{"formula": "orthorhombic W2C(101)/triclinic Fe3Al2Si3(001)", "xc": "r2SCAN+rVV10", "shortest distance across the interface [Å]": 2.14, "interfacial dipole [eV]": -0.299}
{"formula": "tetragonal Ir3Si(110)/monoclinic Bi2Se3O10(100)", "xc": "r2SCAN+rVV10 with HSE06 band edges", "remark": "this method failed a lab check: a barrier's change between two metals on one substrate", "n-type Schottky barrier [eV]": 2.16, "p-type Schottky barrier [eV]": 2.53}
{"formula": "Cr(110)–tetragonal zirconia-type HfO2(001) interface", "xc": "r2SCAN+rVV10", "film–substrate separation [Å]": 1.62}
{"formula": "I4/mmm Y2BiO2(103) on R3m BaTiO3(11-20)", "xc": "r2SCAN+rVV10", "remark": "this method failed a lab check: work of separation", "W_sep [J m⁻²]": 1.34}
{"formula": "Pm-3m ScRh3(100) on I4/mmm TiAl3(001)", "xc": "r2SCAN+rVV10", "W_sep [J m⁻²]": 6.27, "shortest distance across the interface [Å]": 2.58, "contact potential difference [eV]": 0.600}
{"formula": "film of orthorhombic SrCaSn(100) on trigonal SiO2(10-10)", "xc": "r2SCAN+rVV10 with HSE06 band edges", "valence band offset (SrCaSn relative to SiO2) [eV]": 5.25, "conduction band offset (SrCaSn relative to SiO2) [eV]": -2.00}
{"formula": "Pm-3m MgAu(100) on P43212 Y2Ge2O7(001), fit 2", "xc": "r2SCAN+rVV10", "shortest distance across the interface [Å]": 1.94}
{"formula": "hexagonal MnSb(10-10)/cubic NaBr(100), coincidence cell 2", "xc": "r2SCAN+rVV10", "shortest distance across the interface [Å]": 3.55, "interfacial dipole [eV]": 0.258}